First-principles data

ZrPdIn in P6₃/mmc by SevenNet-l3i5 (machine-learned potential) (remark: without LO-TO splitting) => highest phonon wavenumber at q = 0 (without LO–TO splitting) 230 cm^-1